Calculated properties

## GeSiC2 [R3m], +2.4% biaxial strain in the (0001) plane
GGA-PBEsol results
elastic tensor component C13: 30.18 GPa
elastic tensor component C33: 429.6 GPa
elastic tensor component C44: 108.8 GPa
strain energy per atom: 19.02 meV/atom
mean biaxial stress (tension positive): 10.61 GPa
polycrystalline Poisson's ratio ν (Hill average): 0.145